DFT results

## tungsten silicide [I4/mmm], ruthenium interstitial migration
PBEsol on r2SCAN geometries results
remark: not checked against measurements; may not be converged with the cell's size
transition-state solution energy of Ru, highest saddle, vs. elemental bulk Ru: 8.17 eV

## antipolar Pbca-ZrO2 with 18.8% of the host cations replaced by neodymium and 4.69% of the oxygen sites left vacant to compensate, no applied stress, one SQS realization with cell contents Zr26Nd6O61
DFT-PBEsol results
remark: not checked against measurements
pseudocubic short-axis length: 5.149 Å
intermediate pseudocubic lattice parameter: 5.169 Å
longest pseudocubic lattice constant: 5.259 Å

## clean Ir(111) surface, Cl atom (in Cl3MoO; bonded to Mo) of reacted MoOCl4 (split into Cl3MoO (on Ir) and Cl (on Ir)), surface coverage 0.98 nm⁻²
RPBE ΔSCF on r2SCAN+rVV10 geometries results
remark: not checked against measurements; other products may be lower; a charge-transfer final state, so the main line may lie higher
Cl 2p3/2 core-level shift (CLS) from Cl bound to Mo in gas-phase MoOCl4 after conversion to the vacuum scale by adding the adsorbate-free surface's work function: -2.29 eV

## Mo(110) with half a monolayer of O adsorbed at three-fold hollows in a (2×1) pattern, C atom (bonded to 2 H, C and I) of intact adsorbed EtI, surface coverage 0.89 nm⁻²
r2SCAN ΔSCF on r2SCAN+rVV10 geometries results
remark: its lab check passed, but had no case like this
C 1s core-electron binding energy (CEBE) from E_F on a scale anchored to one measured line: 284.63 eV

## SiOCH model surface of methylated a-SiO2 (2.8 Si-CH3/nm², 1.4 OH/nm²), (benzene)(1,3-cyclohexadiene)ruthenium adsorbed on a full inhibitor layer of acetic acid (bound by AcOH + OH* → C2H3O2* + H2O; 0.7 per nm²), in-plane cell area 1.45 nm²
ωB97M-V//r2SCAN+rVV10 results
remark: not checked against measurements; one patch of a glass that a learned potential made; the slab may have a lower form
molecular adsorption energy (negative if bound): -0.68 eV

## S in place of one Al atom in the top plane of the Al(111) surface, S relaxes off the site
rev-vdW-DF2 results
remark: this method missed its lab check on pure metals; metastable, as the impurity lies lower away from the site
E_sub (S from H2S(g) − H2(g), Al to Al(s)): -1.15 eV
ΔE_seg (this site minus the equivalent site at 4.7 Å depth): -1.29 eV

## elementary step TaF5* + SiI3* → TaF4* + SiFI3* on Si-terminated TaSi2(10-12)
harmonic transition-state theory on optB88-vdW//rev-vdW-DF2 results
remark: the same calculation in rev-vdW-DF2 missed its lab check on barriers; further bonds break past the saddle
log10 k_fwd (s⁻¹ per site, unit coverages) at 200 °C: 5.3
log10 k_fwd (s⁻¹ per site, unit coverages) at 300 °C: 6.5
log10 k_fwd (s⁻¹ per site, unit coverages) at 400 °C: 7.4
log10 of the reverse rate coefficient in s⁻¹ per surface site at 300 °C, for unit coverages of the reacting species: 11.9

## H interstitial in amorphous InGaZnO4 (cooling rate 3 K/ps), E_F at CBM, ½H2 as reference state, 168-atom structure no. 4
DD-PBE0 results
remark: a learned potential made the glass; the activation energy is too high, to judge by measurements
E_form,min + E_mig (long-range), charge +1: 0.74 eV

## freestanding ZrO2 membrane with (-101) faces and 8 cation layers, derived from the monoclinic P21/c polymorph, ε_∥ = -3% (biaxial), no surface passivation
one-shot HSE06 on r2SCAN+rVV10 orbitals and geometries results
remark: this method missed its lab check; the k-mesh can miss a band edge
mean bulk-based ionization potential (IP) of the top and bottom surfaces: 7.55 eV

## fourth transition state in the aqueous cleavage of the Ge-O bond of Ge(OH)F2-OGe(OH)3 (a cluster model of GeO2) by HF2⁻, 3 further explicit waters, etchant at 1 mol/L, associative path; at this point: Ge-O breaks
ωB97M-V/SMD//B3LYP-D4 results
Ge-O Wiberg bond order (bond to the leaving group): 0.04
central Ge atomic charge (IAO): 1.90 e
IAO charge on the leaving O: -0.88 e

## PtSe2-on-GaSe bilayer (parallel, AbbA BcA → AbbA CaB sliding), site letters run upward, cations lowercase and anions uppercase, layers constrained to equal in-plane lattice constants
rev-vdW-DF2 results
remark: not checked against measurements
in-plane lattice parameter a: 3.747 Å
change in the electrostatic potential step (top vacuum minus bottom vacuum): 125.4 mV
magnitude of ΔP_2D/2 on switching (out-of-plane dipole per unit area): 0.555 pC/m

## IrH(PF3)3 adsorbate on IrSi(011) with Si termination, indexed with axes b < a < c
rev-vdW-DF2 results
smallest bond length between Ir of the adsorbate and Si of the surface: 2.56 Å
minimum Ir(ads)-Ir(surf) bond distance: 2.91 Å
smallest bond length between H of the adsorbate and Ir of the surface: 1.74 Å
d_max(Ir-P) within the adsorbate: 2.24 Å
d_max(F-P) within the adsorbate: 1.58 Å
Ir–H bond length in the adsorbate: 1.91 Å

## elementary step CH2C(O)CHC(CH2)O* + * → CH2C(O)CHCO* + CH2* on Ni(111)
optB88-vdW//rev-vdW-DF2 results
remark: the same calculation in rev-vdW-DF2 missed its lab check
activation barrier relative to the adsorbed reactant: 1.02 eV

## monoclinic HfO2 [P21/c], F on O's site next to interstitial F, in its lowest form at each charge
DFT-r2SCAN results
remark: one charge would lose its carrier to a band; not checked against measurements
charge-state transition level (0/−) referenced to the VBM: 4.77 eV
∂(ε(0/-1) − E_VBM)/∂P: 20 meV/GPa
shift per unit pressure of the (0/-1) trap depth measured from the conduction band edge, E_C − E_T: -15 meV/GPa

## fluorinated α-Al2O3(0001), θ(F) = 10.2 nm⁻², ligand transfer F* + Hacac → acac* + HF, which hands acac to a top Al atom (originally bonded to 2 O and 2 F), 1.37 nm² slab cell
rev-vdW-DF2//r2SCAN+rVV10 results
remark: r2SCAN+rVV10 missed its lab check on barriers; the starting site has a lower form
E_a from the adsorbed state: 0.73 eV
transition-state energy relative to the separated reactants: -0.86 eV
transition-state energy relative to the adsorbed products: 0.61 eV

## amorphous 2:2:1 indium-gallium-zinc oxide, O atom (bonded to 2 In and 1 Ga at 1.83 to 2.21 Å), defect-free, melt-quenched sample 2
LAK on r2SCAN geometries results
remark: such values missed their lab check; a learned potential made the glass
electric quadrupole coupling constant C_Q of the O-17 nucleus: 5.13 MHz

## the gas-phase silylation Al(CH3)3 + SiHCl3 → Al(SiCl3)(CH3)2 + CH4
transition-state theory with Eckart tunneling on PW6B95-D3(BJ)//ωB97X-D3(BJ) results
remark: not checked against measurements
log₁₀[k_∞(100 °C)/(cm³ molec⁻¹ s⁻¹)]: -29.1
log₁₀[k_∞(200 °C)/(cm³ molec⁻¹ s⁻¹)]: -26.1
log₁₀[k_∞(300 °C)/(cm³ molec⁻¹ s⁻¹)]: -24.1
log₁₀[k_∞(400 °C)/(cm³ molec⁻¹ s⁻¹)]: -22.6

## dissociation of adsorbed CF3CHCHC(CF3)O into CF3CCHC(CF3)O* and H* on Al-terminated θ-CuAl2(001)
rev-vdW-DF2 results
remark: not checked against measurements; the surface itself rearranges
reaction energy E_rxn, non-interacting separate adsorbates: 0.71 eV

## clean Cu(111) surface, tetraisopropoxohafnium adsorbed on a full inhibitor layer of aniline (bound by aniline → C6H6N* + ½ H2; 5.4 per nm²), in-plane cell area 1.48 nm²
optB88-vdW//r2SCAN+rVV10 results
remark: not checked against measurements
molecular adsorption energy (negative if bound): -1.10 eV

## CHCHC adsorbed on Si-terminated Mo3Si(110)
rev-vdW-DF2 results
smallest bond length between C of the adsorbate and Si of the surface: 1.86 Å
smallest bond length between C of the adsorbate and Mo of the surface: 2.08 Å
max. C-C bond length (adsorbate): 1.42 Å
d_max(C-H) within the adsorbate: 1.10 Å

## gas-phase dissociative ionization e⁻ + Te(OH)(OMe) → Te(OMe) + OH⁺ + 2 e⁻
r2SCAN-D4//ωB97X-D3(BJ) results
remark: not checked against measurements
reaction threshold energy from thermochemistry at 0 K: 15.76 eV

## gas-phase ligand exchange via proton transfer NbCl5 + (CH3)2NNH2 → Nb(CH3N(CH3)NH)Cl4 + HCl
ωB97X-D3(BJ) results
distance between the newly bonded H and Cl atoms in the second product: 1.28 Å
Mayer bond order (MBO) of the newly formed H–Cl bond in the second product: 0.99

## gas-phase protolysis CoCp(CO)2 + CH3OH → Co(CH3O)(CO)2 + CpH
PW6B95-D3(BJ)//ωB97X-D3(BJ) results
remark: the same calculation in ωB97M-V missed its lab check on activation energies; the saddle lies below the separated products
ΔH‡(298 K) relative to separated reactants on the triplet surface: 118.4 kJ mol⁻¹

## Mg/Ta-substituted SrHfO3 in the perovskite structure (1 Hf-site Mg and 2 Hf-site Ta per 8 f.u.), space group P-1, lowest-energy configuration sampled, fully relaxed at zero pressure
r2SCAN+rVV10 results
remark: not checked against measurements
O character of the VBM: 0.94
relative contribution of Ta orbitals to the CB edge: 0.52
relative contribution of Hf orbitals to the CB edge: 0.32
relative contribution of O orbitals to the CB edge: 0.11
relative contribution of Sr orbitals to the CB edge: 0.05